Task: estimate the DFT-PBEsol result for CsRbIrClBr5 (space group Imm2).
Answer: calculated band gap 0.0 eV

Task: estimate the DFT-HSE06 result for the Zr4SnPN2 (11-20) surface (space group P-6m2) (5.0 Å slab).
Answer: calculated band gap 0.0 eV